Computed values

Formula; Symmetry; Case; Theory; Remark; Highest phonon wavenumber at q = 0 (without LO–TO splitting) [cm-1]
tetragonal CsNa₂NbSe₄ (cesium sodium niobium selenide); I-42m, tetragonal; -; PBEsol; without LO-TO splitting; 311
orthorhombic Ta₅V₃N₈ (tantalum vanadium nitride); Amm2, orthorhombic; -; PBEsol; without LO-TO splitting; 724
cubic Ti-Ni-Al compound Ti₆NiAl; Pm-3, cubic; -; PET-OMat-S (machine-learned potential); without LO-TO splitting; 311
half-Heusler SnNiHf; -; -; PBEsol; without LO-TO splitting; 230
monoclinic Pt₁₆BiAs (platinum bismuth arsenide); C2/m, monoclinic; -; r2SCAN; without LO-TO splitting; 178
tetragonal Sn₂GeSiN₄; I-4, tetragonal; -; PET-OMAD-S (machine-learned potential); without LO-TO splitting; 855
RbIn2GaI4; P2/m; -; PET-OMat-S (machine-learned potential); without LO-TO splitting; 86
orthorhombic AuLaOS; Cmme, orthorhombic; -; SevenNet-0 (machine-learned potential); without LO-TO splitting; 440
monoclinic C₂₀H₈N₂S₄; P2₁, monoclinic; -; PET-OMAD-S+D3(BJ) (machine-learned potential); without LO-TO splitting; 3142
orthorhombic PdPbS (palladium lead sulfide); Pca2₁, orthorhombic; -; PET-OMat-S (machine-learned potential); without LO-TO splitting; 271
B2 GaRu; Pm-3m, cubic; -1.5% biaxial strain parallel to (001); PET-OMAD-S (machine-learned potential); without LO-TO splitting; 233
monoclinic PtZrSSe₃; Pm, monoclinic; -; MACE-MPA-0+D3(BJ) (machine-learned potential); without LO-TO splitting; 341
rhombohedral Sc-Ni-Al compound Sc₂NiAl₃; R-3m, rhombohedral; -; MACE-MPA-0 (machine-learned potential); without LO-TO splitting; 389
monoclinic Ir-Ru-Ni compound IrRu₄Ni₃; P2/m, monoclinic; -; PBEsol; without LO-TO splitting; 255
tetragonal Sc-Ta-Co compound Sc₃TaCo₄; P4/mmm, tetragonal; -; MACE-MPA-0 (machine-learned potential); without LO-TO splitting; 259
rhombohedral CuMn₂NbO₆ (copper manganese niobium oxide); R3, rhombohedral; -; HSE12; without LO-TO splitting; 751
cubic LiYRhSb (lithium yttrium rhodium antimonide); F-43m, cubic; -; AM05; without LO-TO splitting; 349
orthorhombic TlAuS₂ (thallium gold sulfide); Cmcm, orthorhombic; -; PET-OMat-S (machine-learned potential); without LO-TO splitting; 321
Rb3Cl2Br; P-3m1; on the lattice of K3Cl2Br; PBEsol; without LO-TO splitting; 175
tetragonal CrFe₅Si₂ (chromium iron silicide); I4/mmm, tetragonal; -; PBEsol; "doubtful; without LO-TO splitting"; 422
tetragonal Ni-Sn compound Ni₅Sn₂; P4/mmm, tetragonal; -; MACE-MPA-0 (machine-learned potential); without LO-TO splitting; 231
hexagonal NaBeAs (sodium beryllium arsenide); P6₃/mmc, hexagonal; ε_biax = +2% in the (10-10) plane, all other strains zero; r2SCAN; without LO-TO splitting; 566
rhombohedral SrGa₂As₂ (strontium gallium arsenide); R-3m, rhombohedral; -; SevenNet-l3i5 (machine-learned potential); without LO-TO splitting; 191
C6H11F6N2P; P21/c; -; r2SCAN+D3(BJ); without LO-TO splitting; 3309